[r2SCAN] BiB2O4F (No. 145): electrons per atom (filled shells, Bi 6s) = 1.8, band centre from the valence band top (filled shells, Bi 6s) = -7.75 eV, electrons per atom (filled shells, Bi 6p) = 1.2, band centre from the valence band top (filled shells, Bi 6p) = -3.57 eV, electrons per atom (filled shells, B 2p) = 1.0, band centre from the valence band top (filled shells, B 2p) = -5.59 eV
[r2SCAN] Pd8AgGa2 intermetallic (No. 12): electrons per atom (filled shells, Ga 4p) = 2.0, band centre from the Fermi level (filled shells, Ga 4p) = -3.99 eV
[r2SCAN] La2Ag4InSn3 intermetallic (No. 115): electrons per atom (filled shells, La 5d) = 2.1, band centre from the Fermi level (filled shells, La 5d) = -2.02 eV, electrons per atom (filled shells, La 4f) = 0.1, band centre from the Fermi level (filled shells, La 4f) = -1.37 eV, electrons per atom (filled shells, Ag 4d) = 9.7, band centre from the Fermi level (filled shells, Ag 4d) = -5.25 eV
[r2SCAN] ThCr2Si2-type SrCo2Si2 (No. 139): electrons per atom (filled shells, Co 3d) = 8.1, band centre from the Fermi level (filled shells, Co 3d) = -2.11 eV, electrons per atom (filled shells, Si 3p) = 3.2, band centre from the Fermi level (filled shells, Si 3p) = -3.26 eV
[r2SCAN] LaNi2Au3 intermetallic (No. 44): electrons per atom (filled shells, Au 5d) = 9.6, band centre from the Fermi level (filled shells, Au 5d) = -4.80 eV
[r2SCAN+rVV10] KRe2O4F7 (P2/c): electrons per atom (filled shells, F 2p) = 5.5, band centre from the valence band top (filled shells, F 2p) = -2.64 eV
[r2SCAN] LaCoSb (Cmcm): electrons per atom (filled shells, La 5d) = 2.3, band centre from the Fermi level (filled shells, La 5d) = -2.18 eV, electrons per atom (filled shells, La 4f) = 0.2, band centre from the Fermi level (filled shells, La 4f) = -1.69 eV, electrons per atom (filled shells, Co 3d) = 7.8, band centre from the Fermi level (filled shells, Co 3d) = -2.04 eV
[r2SCAN] La2MgGa intermetallic (No. 123): electrons per atom (filled shells, La 5d) = 2.4, band centre from the Fermi level (filled shells, La 5d) = -1.33 eV, electrons per atom (filled shells, La 4f) = 0.1, band centre from the Fermi level (filled shells, La 4f) = -0.73 eV, electrons per atom (filled shells, Ga 4s) = 1.3, band centre from the Fermi level (filled shells, Ga 4s) = -5.72 eV
[r2SCAN+rVV10] boron monosulfide (BS) (No. 164): electrons per atom (filled shells, B 2p) = 2.3, electrons per atom (filled shells, S 3p) = 4.1, band centre from the valence band top (filled shells, S 3p) = -4.91 eV
[r2SCAN+rVV10] SrSbAs (No. 35): electrons per atom (filled shells, As 4p) = 3.9, band centre from the Fermi level (filled shells, As 4p) = -2.88 eV
[r2SCAN+rVV10] Rb3TlCe3Se8 (rubidium thallium cerium selenide) (No. 166): electrons per atom (filled shells, Rb 4p) = 6.0, band centre from the Fermi level (filled shells, Rb 4p) = -11.09 eV, electrons per atom (filled shells, Tl 6s) = 1.3, band centre from the Fermi level (filled shells, Tl 6s) = -5.89 eV, electrons per atom (filled shells, Tl 6p) = 1.4, electrons per atom (filled shells, Ce 5d) = 1.9
[r2SCAN] Zr4GaAl (P4/mcc): electrons per atom (filled shells, Zr 4d) = 3.0, band centre from the Fermi level (filled shells, Zr 4d) = -1.03 eV, electrons per atom (filled shells, Ga 4s) = 1.1, band centre from the Fermi level (filled shells, Ga 4s) = -6.29 eV, electrons per atom (filled shells, Ga 4p) = 2.5, band centre from the Fermi level (filled shells, Ga 4p) = -1.95 eV